Calculated properties

Within PBE+D3(BJ), 4H-CdI2 is found to have a cell length a of 4.245 Å, a c-axis lattice parameter of 13.62 Å, a D_calc of 5.722 g cm⁻³ and an avg. NN distance r_NN of 3.001 Å. When CdI2 (P63mc) is measured, a = 4.24, c = 13.67 Å (Cd(OH)Cl type (C27)) and the density is 5.67 g/cm³.
K2MnF4 (I4/mmm) was studied in DFT (PBEsol), where its cell length a equals 4.176 Å, its c-axis lattice parameter equals 13.11 Å, its D_calc equals 3.038 g cm⁻³, its avg. NN distance r_NN equals 2.225 Å, its minimum first-shell distance around Mn equals 2.088 Å and its maximum first-shell Mn–neighbour separation r_max equals 2.096 Å. Experiment gives it a = 4.174, c = 13.272 Å (K2NiF4 type) and a density of 3 g/cm³ (K2NiF4 type, pycnometry).
ordered AlP0.5As0.5 (P3m1) was studied in DFT (PBEsol), where its cell length a equals 3.934 Å, its c-axis lattice parameter equals 6.464 Å, its D_calc equals 3.065 g cm⁻³ and its avg. NN distance r_NN equals 2.395 Å.
EuRu2GaAs (I4mm) (-0.75% biaxial strain in the (001) plane) was studied in DFT (PBE), where its cell length a equals 4.270 Å, its c-axis lattice parameter equals 10.25 Å, its D_calc equals 8.864 g cm⁻³, its avg. NN distance r_NN equals 2.607 Å, its minimum first-shell distance around Ru equals 2.419 Å and its maximum first-shell Ru–neighbour separation r_max equals 2.481 Å.
Within PBE+D3(BJ), HfZrSe2Te2 (Pm) (-1% uniaxial strain along [010]) is found to have a cell length a of 6.374 Å, a unit-cell parameter b of 3.761 Å, a c-axis lattice parameter of 6.589 Å, a D_calc of 7.179 g cm⁻³, an avg. NN distance r_NN of 2.732 Å and a minimum first-shell distance around Zr of 2.674 Å.
Cs2HgGeCl6 (Amm2) was studied in DFT (PBEsol), where its cell length a equals 10.46 Å, its unit-cell parameter b equals 7.475 Å, its c-axis lattice parameter equals 7.504 Å, its D_calc equals 4.254 g cm⁻³, its avg. NN distance r_NN equals 2.765 Å and its minimum first-shell distance around Cl equals 2.393 Å.
Ga5AlN2P4 (Cm) (-3% uniaxial strain along [010]) was studied in DFT (PBEsol), where its cell length a equals 13.62 Å, its unit-cell parameter b equals 3.511 Å, its c-axis lattice parameter equals 8.626 Å, its D_calc equals 4.408 g cm⁻³, its avg. NN distance r_NN equals 2.120 Å and its minimum first-shell distance around N equals 1.972 Å.
LuNbO4 (P-4m2) (at 16 GPa) was studied in r2SCAN meta-GGA, where its cell length a equals 3.487 Å, its c-axis lattice parameter equals 5.153 Å, its D_calc equals 8.797 g cm⁻³, its avg. NN distance r_NN equals 2.059 Å, its minimum first-shell distance around Nb equals 2.000 Å and its maximum first-shell Nb–neighbour separation r_max equals 2.000 Å.